Simulation summary

gas-phase dissociative electron attachment e⁻ + SiF3(dmae) → SiF3⁻ + dmae, dmae: 2-dimethylaminoethoxo
functional: r²SCAN-D4//ωB97X-D3(BJ)
remark: not checked against measurements
thermochemical threshold E$_{th}$(0 K): 2.92 eV